Computed values

Within WC, SiSn [P63mc] (remark: doubtful: it includes the strain energy of another functional's geometry) is found to have an energy relative to the P3m1 phase of 14.50 meV per atom.

wurtzite ZnS [P63mc] (started as wurtzite) was studied in Stillinger-Weber (force field), where its energy relative to the P3m1 phase equals 0.00 meV per atom.

Within PET-OMat-S (machine-learned potential), NaCl-type mercuric sulfide is found to have an energy relative to the P3m1 phase of 164.5 meV per atom.

Within PBEsol, orthorhombic ScAgSe$_{2}$ [No. 19] is found to have an energy relative to the P3m1 phase of -20.61 meV per atom.